With r2SCAN+rVV10, we obtain for Li$_2$Se$_9$Sn$_7$Tl$_2$ [Imm2] a formation energy of -0.57 eV atom⁻¹. Calculations on AgRbS$_2$Zn [P2$_1$/c] with r2SCAN+rVV10 yield a formation energy of -0.86 eV atom⁻¹. With r2SCAN+rVV10, we obtain for AgInK$_2$P$_2$ [Ibam] a formation energy of -0.42 eV atom⁻¹. With r2SCAN meta-GGA, we obtain for tetragonal CdPdZr4 [P4/mmm] a formation energy of -0.31 eV atom⁻¹. Calculations on HfO$_4$Rb$_2$Sr [I$\bar{4}$] with r2SCAN meta-GGA yield a formation energy of -2.69 eV atom⁻¹. Calculations on HMgSnY [P$\bar{6}$m2] with r2SCAN meta-GGA yield a formation energy of -0.48 eV atom⁻¹. Calculations on ClISi [P2$_1$/m] with r2SCAN+D4 yield a formation energy of -0.74 eV atom⁻¹. With r2SCAN+rVV10, we obtain for Ba$_3$KSbSn [Pmc2$_1$] a formation energy of -0.87 eV atom⁻¹.